First-principles data

- the gas-phase ion-pair formation e⁻ + HC3N → C2H⁺ + CN⁻ + e⁻, parent molecule: cyanoacetylene: ωB97M-V//ωB97X-D3(BJ) (remark: not checked against measurements) E_th (thermochemical, 0 K) 14.14 eV
- gas-phase dissociative ionization e⁻ + dmp → (CH3)2NCH2CH2 + CH2⁺ + 2 e⁻, parent molecule: 3-dimethylaminopropyl radical: ωB97M-V//ωB97X-D3(BJ) (remark: not checked against measurements) E_th (thermochemical, 0 K) 14.49 eV
- ReCl⁺ formation from gas-phase ReOCl (e⁻ + ReOCl → ReCl⁺ + O + 2e⁻): ωB97M-V//ωB97X-D3(BJ) (remark: not checked against measurements; includes a large, rough spin-orbit shift) E_th (thermochemical, 0 K) 14.53 eV
- electron-attachment-induced fragmentation of an isolated (CuH)2 cluster into CuH⁻ and CuH: ωB97M-V//ωB97X-D3(BJ) (remark: not checked against measurements) E_th (thermochemical, 0 K) 0.88 eV
- gas-phase ion-pair formation e⁻ + Rh(acac)(cod) → Rh(cod)⁺ + acac⁻ + e⁻, acac: acetylacetonato, cod: 1,5-cyclooctadiene: B2GP-PLYP-D3(BJ)//ωB97X-D3(BJ) (remark: not checked against measurements) E_th (thermochemical, 0 K) 7.65 eV
- the gas-phase dissociative ionization e⁻ + ZnEt(NCO) → ZnEt⁺ + NCO + 2 e⁻: PBE0-D3(BJ)//ωB97X-D3(BJ) (remark: not checked against measurements) E_th (thermochemical, 0 K) 11.45 eV
- RuHF + F⁻ channel of DEA to gaseous RuHF2: ωB97M-V//ωB97X-D3(BJ) (remark: not checked against measurements; a ground state's spin is unsure) E_th (thermochemical, 0 K) 1.46 eV
- the gas-phase dissociative electron attachment e⁻ + Hdmpd → CH3C(CH)CH3⁻ + CH3CCH2, parent molecule: 2,4-dimethyl-1,3-pentadiene: B2GP-PLYP-D3(BJ)//ωB97X-D3(BJ) (remark: not checked against measurements) E_th (thermochemical, 0 K) 4.03 eV
- gas-phase dissociative electron attachment e⁻ + BuPO3H2 → CH2CH2P(O)(OH)2⁻ (rearranged) + C2H5, parent molecule: butylphosphonic acid: r2SCAN-D4//ωB97X-D3(BJ) (remark: not checked against measurements) E_th (thermochemical, 0 K) 0.08 eV
- fragmentation of gaseous Si(NCO)4 into Si(NCO)3 and NCO⁻ upon electron capture: r2SCAN-D4//ωB97X-D3(BJ) (remark: not checked against measurements) E_th (thermochemical, 0 K) 1.72 eV
- gas-phase ion-pair formation e⁻ + GaMeI2 → GaI2⁻ + CH3⁺ + e⁻: ωB97M-V//ωB97X-D3(BJ) (remark: not checked against measurements) E_th (thermochemical, 0 K) 9.50 eV
- gas-phase ion-pair formation e⁻ + AlCpH → AlCp⁺ + H⁻ + e⁻: r2SCAN-D4//ωB97X-D3(BJ) (remark: not checked against measurements) E_th (thermochemical, 0 K) 8.05 eV
- appearance of Cl⁺ from gaseous Ga(SiCl3)Cl2 under electron impact (co-products: Ga(SiCl3)Cl + 2 e⁻): PBE0-D3(BJ)//ωB97X-D3(BJ) (remark: not checked against measurements) E_th (thermochemical, 0 K) 17.10 eV
- the gas-phase dissociative electron attachment e⁻ + SF2 → SF⁻ + F: r2SCAN-D4//ωB97X-D3(BJ) (remark: not checked against measurements) E_th (thermochemical, 0 K) 1.68 eV
- Rh(NH2) + Cl⁻ channel of DEA to gaseous RhCl(NH2): r2SCAN-D4//ωB97X-D3(BJ) (remark: not checked against measurements; a ground state's spin is unsure) E_th (thermochemical, 0 K) 0.02 eV
- electron-induced dipolar dissociation of gaseous SbH2I into H⁻ and SbHI⁺: ωB97M-V//ωB97X-D3(BJ) (remark: not checked against measurements) E_th (thermochemical, 0 K) 10.04 eV